First-principles data

We ran rVV10 on Mn replacing Ta (Mn_{Ta}) (site 2 of 2) in 6R-TaSe2 (1/8 substitution) and found that its near-Fermi-level density of states (DOS, window half-width ≈ 0.4 eV) is 0.486 states/eV per atom, its degree of spin polarisation around EF is -17.92 %, its net magnetic moment of the simulation cell (spin only) is 1.116 μ_B and its largest local magnetic moment (spin contribution) is 1.751 μ_B.
When Ti4Fe5Al [P4/mmm] is calculated with PBEsol+DMFT, the long-time d-shell moment in the paramagnet (maximum over sites) is 0.202 μ_B, the maximum short-time (τ = 0) d-shell moment is 1.665 μ_B and the m*/m_band is 1.281.